Computed values

[r²SCAN] orthorhombic Zr5Co (Cmcm), spin-unpolarized: theoretical band gap = 0.00 eV
[r²SCAN] Sc2Pt (Pnma), (210) surface: surface energy = 1.49 J/m²
[r²SCAN] tetragonal HfCoGe2 (P4/nmm): largest atomic moment = 0.90 μB, magnetisation = 0.00 T, size of the spin polarisation at Fermi level = 0.00 %, lead of parallel spins over the best other order = -11 meV per magnetic atom
[r²SCAN] tetragonal MgPd4Au4 (I4/mmm), (1 1 0)-oriented surface: surface energy = 1.44 J/m²
[r²SCAN] tetragonal Ti2CrPd (P4/mmm): net moment = 0.08 μB per atom
[r2SCAN+rVV10] KCrS2 (R-3m): energy of formation = -1.28 eV per atom
[r²SCAN] hexagonal AlZr4N3 (P63/mmc): density = 6.34 g/cm³, energy above competing phases = 22 meV/atom, cohesive energy = 6.67 eV/atom, states at Fermi level = 0.24 per eV per atom
[r²SCAN] hexagonal Nb2BS (P63/mmc): bulk modulus = 191 GPa